First-principles data

compound; system; method; remark; IR intensity per cell from the dynamic dipole normal to the surface [km/mol]
(101) surface of α-cristobalite SiO2 with 4.9 Q³ silanols/nm²; "band of the bend of OH bonded to Si (mixed with the Si-O stretch of OH bonded to Si; motion of the slab's own bonds; the higher in wavenumber of 2 such; 4 modes per cell) at the reacting site before the step O-SiMe3* + WF6 → O-WF5* + SiMe3F (earlier: SiMe3(NMe2) binds at O-H and loses NMe2 as HNMe2), 1.6 nm² cell"; r2SCAN+rVV10; not checked against measurements; 22
otherwise H-saturated Si(110) surface; band of the bend of SiH bonded to three Si (4 modes per cell) at the reacting site before the step SiH3* → SiH* + H2(g) (at two bonded surface atoms (Ge-SiH3 and Ge-H)), 1.3 nm² cell; r2SCAN+rVV10; not checked against measurements; 2.0